r²SCAN ΔSCF on r²SCAN+rVV10 geometries predicts that an N atom (in C6H6N; bonded to H and C, and to 2 La of the surface) of the adsorbed product of the step OH* + aniline → NHPh* + H2O on (0001)-oriented hexagonal La₂O₃ with a hydroxylated surface carrying 10.0 OH sites per nm² (coverage = 0.83/nm2) (remark: not checked against measurements; one of several forms of this termination; the surface is metastable, as it has a lower form; the product may have lower forms) has an initial-state part of the N 1s shift (relative to N bonded to 2 H and C in gaseous aniline) of -2.31 eV. PBEsol ΔSCF on HSE06 geometries gives an N atom (bonded to 3 Ga at 1.87 to 1.88 Å; 3.6 Å from the defect's centre; 0.8 Å into the GaN from the interface at the N face (000-1) of GaN) at a Si dangling bond (backed by three N) (charge 0; spin moment 1 μB; 1.0 Å into the amorphous Si3N4 from the interface at the N face (000-1) of GaN) in a stack of Si₃N₄/GaN stack with interfaces on the polar GaN faces (remark: atoms' shifts narrowly missed their lab check; one small model of the interface) a N 1s core-level shift in the initial-state approximation, with respect to the same atom in the absence of the defect of 0.00 eV and a final-state component of the N 1s CLS vs. the same atom in the defect-free cell of 0.00 eV. PBEsol ΔSCF on HSE06 geometries predicts that an N atom (bonded to 4 Ga at 1.94 to 1.96 Å; 3.2 Å from the defect's centre; 4.2 Å into the GaN from the interface at the Ga face (0001) of GaN) at an N vacancy (charge 0; spin moment 1 μB; 4.2 Å into the GaN from the interface at the Ga face (0001) of GaN) in a stack of pseudomorphic Al0.25Ga0.75N on GaN(0001) (remark: atoms' shifts narrowly missed their lab check; one small model of the interface; the alloy is an ordered stand-in) has an initial-state (IS) core-level shift ΔEIS of N 1s, with the mean binding energy inside the defect-free GaN taken as zero of 0.04 eV and a screening part of ΔBE(N 1s) vs. avg. BE inside defect-free GaN of -0.15 eV. r²SCAN ΔSCF on r²SCAN+rVV10 geometries gives an N atom (in a molecule with no bond to the surface; bonded to H, N and C) of intact adsorbed benzotriazole on Si(100)-(2×1) slab with one OH at the same end of every dimer in a row and one H at the opposite end (coverage = 0.85/nm2) (remark: not checked against measurements; the surface is metastable, as it has a lower form) an initial-state part of the N 1s shift (relative to N bonded to H, C and N in gaseous benzotriazole) of 0.83 eV. r²SCAN ΔSCF on r²SCAN+rVV10 geometries gives an N atom (bonded to 2 C and Ta; N-C 1.45 Å, N-Ta 2.08 Å) of intact adsorbed Ta(NMe2)5 on bare Ir(111) (coverage 0.98 per nm²) (remark: not checked against measurements; partly dissociated, with a bond stretched by over 18%) an initial-state part of the N 1s shift (relative to N bonded to 2 C and Ta in gaseous Ta(NMe2)5, a mean over 5 such atoms, after adding the adsorbate-free surface's work function) of 2.01 eV. r²SCAN ΔSCF on r²SCAN+rVV10 geometries gives an N atom (in C8H24N4Ta; bonded to 2 C and Ta; N-C 1.45 Å, N-Ta 2.04 Å) of reacted Ta(NMe2)5 (split into C8H24N4Ta (on Al and Ru), C2H5N (on Al and Ru) and H (on Ru)) on clean RuAl(110) (coverage = 1.00/nm2) (remark: not checked against measurements; other products may be lower) an initial-state part of the N 1s shift (relative to N bonded to 2 C and Ta in gaseous Ta(NMe2)5, a mean over 5 such atoms, after adding the adsorbate-free surface's work function) of 1.76 eV. r²SCAN ΔSCF on r²SCAN+rVV10 geometries gives an N atom (in C12H35HfN4; bonded to 2 C and Hf) of reacted Hf(NEtMe)4 (turned into C12H35HfN4 (with H3 from the slab, on O)) on TiN(111) with a mixed O/OH termination (O:OH = 2:1) filling all sites of the next N layer (coverage = 0.62/nm2) (remark: its lab check passed, but had no case like this; an idealized termination; other products may be lower) an initial-state term of ΔEB(N 1s) relative to the substrate line of 0.70 eV.